Si: silicon with 2 B added and 3 Si removed, in charge state −1, structure 2e9eec
functional: PBEsol
E − E_start: -0.41 eV